Calculated properties

L12 TiAl3 [Pm-3m], Cd substituting for Ti, 25% Cd / r²SCAN-L / density of states within about 0.4 eV of the Fermi level 0.466 states/eV per atom